Calculated properties

Within LDA, a (11-20)-oriented trigonal CdHgSSe surface (#156) (8.5 Å thick film) is found to have an ionisation energy of 5.82 eV.
a (110)-oriented cubic AlF6NaTl2 surface (#225) (5.9 Å thick film) was studied in r2SCAN, where its surface energy γ equals 0.39 J/m².
a (110)-oriented tetragonal Hf2Rh3Y surface (#123) (9.1 Å thick film) was studied in r2SCAN, where its surface energy γ equals 1.51 J/m².
The (110) surface of Sc2HfPd3Ge3 (Amm2) (3.7 Å film) was studied in PBEsol, where its work function equals 3.89 eV.
Within PET-MAD-S 1.6 (machine-learned potential), a (11-20)-oriented rhombohedral Cd3Mg2Se3Te2 surface (#160) (8.8 Å thick film) is found to have a surface energy γ of 0.35 J/m².
hexagonal CuKTe (#187) was studied in r²SCAN+SOC, where its hole effective mass (harmonic mean over directions) equals 0.248 m_e.
monoclinic AlLaO8Ta2 (#8) was studied in PBEsol, where its bulk elastic modulus equals 107 GPa.
Within r2SCAN, Re substituting for Pd in Pd2In3 (P-3m1) (1 in 12) (remark: doubtful) is found to have a substitution energy of 2.78 eV.
a (101)-oriented tetragonal Cu2Pd3V surface (#123) (13.2 Å thick film) was studied in rMS-RPBEl, where its density of electronic states g(E) within roughly 0.2 eV on either side of the Fermi level equals 0.729 states/eV per atom.
Within LDA, the (010) surface of orthorhombic NiGe (Pnma) (3.4 Å film) is found to have a work function of 5.03 eV.
a (001)-oriented tetragonal Au8Ni surface (#139) (8.0 Å thick film) was studied in EAM (force field), where its surface energy γ equals 1.08 J/m².
The (101) surface of CuInSn (P42/mmc) (7.3 Å film) was studied in HSE12, where its calculated band gap equals 0.00 eV.
Within r²SCAN+SOC, tetragonal BiIn2Ti5 (#139) is found to have a density of electronic states g(E) within roughly 0.4 eV on either side of the Fermi level of 0.878 states/eV per atom.
Within r2SCAN, monoclinic AcLaSe3TeTl2 (#6) is found to have a transverse sound velocity vt of the polycrystalline aggregate of 1.629 km/s and a Debye temperature from elastic constants of 165.0 K.
Within HSE06, tetragonal AlCu2InSe4 (#121) is found to have a calculated band gap of 1.21 eV.
trigonal BaO8RuV2 (#164) was studied in r²SCAN+D3(BJ)-ATM, where its density of electronic states g(E) within roughly 0.4 eV on either side of the Fermi level equals 0.202 states/eV per atom, its spin polarisation near the Fermi level equals -97.37 % and its largest local spin magnetic moment μ_spin equals 1.215 μB.
Within r2SCAN, tetragonal Fe2RhZr3 (#123) is found to have a unit cell dimension a of 3.219 Å and a lattice parameter c of 9.735 Å.
The N(B) defect in orthorhombic BPd2 (#58) (1 of 8 replaced) was studied in r²SCAN+SOC, where its density of electronic states g(E) within roughly 0.4 eV on either side of the Fermi level equals 0.257 states/eV per atom.
The H(i)^{0} defect in tetragonal AgCu2Pd3 (#123) (relative to the pure elements, supercell of 24 atoms) was studied in PBEsol, where its defect formation enthalpy ΔHf equals -0.29 eV.
Ta substituting for Mo in Mg2Mo3O8 (P63mc) (1 in 6) was studied in vdW-DF2 (remark: doubtful: a label or description may not fit the structure that was computed), where its density of electronic states g(E) within roughly 0.4 eV on either side of the Fermi level equals 0.158 states/eV per atom.
Within PBEsol, the Ni(Pb) defect in altaite (PbTe) (1 of 16 replaced) is found to have a substitution energy of 2.22 eV.
triclinic IrPdTa10 (#2) was studied in r2SCAN, where its transverse sound velocity vt of the polycrystalline aggregate equals 2.217 km/s and its Debye temperature from elastic constants equals 286.2 K.
Br substituting for S in Cu2ZnSnSSe3 (P1) (1 in 4) was studied in r²SCAN+D3(BJ)-ATM (remark: doubtful), where its substitution energy equals 0.79 eV.
The Ag(Cu)^{0} defect in cubic AgCu2 (#227) (in the copper-rich limit, using a cell of 48 atoms) was studied in r²SCAN+SOC, where its defect formation enthalpy ΔHf equals 0.25 eV.